formula  symmetry  theory  E_f [eV/atom]
MgCu2SiSSe3  Cm  r2SCAN  -0.69